Computed values

[MoCl6]2- in aqueous media, triplet state, octahedral geometry by B3LYP-D4/C-PCM with no outer waters (remark: a species may have a lower form) → ZPE correction 16.1 kJ mol⁻¹, harmonic symmetric stretching wavenumber νs(Mo–ligand) 312 cm⁻¹, coordination number of the Mo center 6
[MoO3(C2H3O2)]⁻(aq), tetrahedral, singlet, ligand bound by 1 carboxyl O; ligand, in any protonation state: acetate by B3LYP-D4/C-PCM with no outer waters → ZPE correction 154.7 kJ mol⁻¹, coordination number of the Mo center 4
aqueous [VF7]²⁻, pentagonal bipyramidal, singlet by B3LYP-D4/C-PCM with no outer waters → ZPE correction 38.4 kJ mol⁻¹, harmonic symmetric stretching wavenumber νs(V–ligand) 588 cm⁻¹, coordination number of the V center 7
aqueous [BiF5]²⁻, distorted square pyramidal, singlet by B3LYP-D4/C-PCM with no outer waters → ZPE correction 15.6 kJ mol⁻¹, coordination number of the Bi center 5
C2O4²⁻(aq), singlet; ligand, in any protonation state: oxalate by B3LYP-D4/C-PCM with no outer waters → ZPE correction 61.3 kJ mol⁻¹
aqueous [HfF7]³⁻, capped trigonal prismatic, singlet by B3LYP-D4/C-PCM with no outer waters → ZPE correction 29.6 kJ mol⁻¹, harmonic symmetric stretching wavenumber νs(Hf–ligand) 497 cm⁻¹, coordination number of the Hf center 7
[SiO2F2]2- in aqueous media, singlet with a tetrahedral ligand arrangement by B3LYP-D4/C-PCM with no outer waters → ZPE correction 30.7 kJ mol⁻¹, coordination number of the Si center 4
[ZnCl4]2- in aqueous media, singlet with a tetrahedral ligand arrangement by B3LYP-D4/C-PCM with no outer waters → ZPE correction 9.1 kJ mol⁻¹, harmonic symmetric stretching wavenumber νs(Zn–ligand) 255 cm⁻¹, coordination number of the Zn center 4
aqueous [SiF6]²⁻, octahedral, singlet by B3LYP-D4/C-PCM with no outer waters → ZPE correction 40.5 kJ mol⁻¹, harmonic symmetric stretching wavenumber νs(Si–ligand) 615 cm⁻¹, coordination number of the Si center 6
[RuO4](aq), singlet with a tetrahedral ligand arrangement by B3LYP-D4/C-PCM with no outer waters → ZPE correction 33.1 kJ mol⁻¹, harmonic symmetric stretching wavenumber νs(Ru–ligand) 969 cm⁻¹, coordination number of the Ru center 4
[GaF6]³⁻ trianion in the aqueous phase, octahedral, S = 0 by B3LYP-D4/C-PCM with no outer waters → ZPE correction 26.1 kJ mol⁻¹, harmonic symmetric stretching wavenumber νs(Ga–ligand) 467 cm⁻¹, coordination number of the Ga center 6
[TaF7]2- in aqueous media, capped trigonal prismatic, singlet by B3LYP-D4/C-PCM with no outer waters → ZPE correction 36.0 kJ mol⁻¹, harmonic symmetric stretching wavenumber νs(Ta–ligand) 604 cm⁻¹, coordination number of the Ta center 7
[MoO2(O2)2]2- in aqueous media, roughly pentagonal pyramidal, singlet, ligand bound by 4 O; ligand, in any protonation state: peroxide by B3LYP-D4/C-PCM with no outer waters → ZPE correction 42.9 kJ mol⁻¹, coordination number of the Mo center 6
[AuCl2]⁻(aq), linear structure, 2S + 1 = 1 by B3LYP-D4/C-PCM with no outer waters → ZPE correction 4.9 kJ mol⁻¹, harmonic symmetric stretching wavenumber νs(Au–ligand) 300 cm⁻¹, coordination number of the Au center 2
C3H2O4²⁻(aq), singlet; ligand, in any protonation state: malonate by B3LYP-D4/C-PCM with no outer waters → ZPE correction 134.9 kJ mol⁻¹
C10H8N2(aq), singlet; ligand, in any protonation state: 2,2′-bipyridine by B3LYP-D4/C-PCM with no outer waters → ZPE correction 414.4 kJ mol⁻¹